{"compound": "scandium–cesium neutral-atom pair in isolation", "system": "lowest electronic state found, relative to the separated-atom limit", "method": "scalar-relativistic MP2", "remark": "not checked against measurements", "V(r = 2.6 Å) [eV]": 1.188, "V(r = 2.8 Å) [eV]": 0.863, "V(r = 3 Å) [eV]": 0.688}
{"compound": "an isolated pair of neutral Ga and Ta atoms", "system": "lowest electronic state found, relative to the separate atoms", "method": "scalar-relativistic ωB97M-V", "remark": "not checked against measurements", "V(r = 0.8 Å) [eV]": 449.1, "V(r = 0.9 Å) [eV]": 271.3}
{"compound": "cesium–thallium neutral-atom pair in isolation", "system": "lowest electronic state found, relative to the separated-atom limit", "method": "scalar-relativistic PBE0", "remark": "not checked against measurements; lacks spin-orbit coupling, which matters here", "V(r = 2 Å) [eV]": 9.530, "V(r = 2.2 Å) [eV]": 4.761, "V(r = 2.4 Å) [eV]": 2.218, "V(r = 2.6 Å) [eV]": 0.863, "V(r = 2.8 Å) [eV]": 0.169, "V(r = 3 Å) [eV]": -0.153}
{"compound": "magnesium–titanium neutral-atom pair in isolation", "system": "lowest electronic state found, relative to the separated-atom limit", "method": "scalar-relativistic LDA", "remark": "not checked against measurements", "V(r = 0.45 Å) [eV]": 808.8, "V(r = 0.5 Å) [eV]": 590.5, "V(r = 0.6 Å) [eV]": 338.8, "V(r = 0.7 Å) [eV]": 213.0, "V(r = 0.8 Å) [eV]": 143.4, "V(r = 0.9 Å) [eV]": 98.60}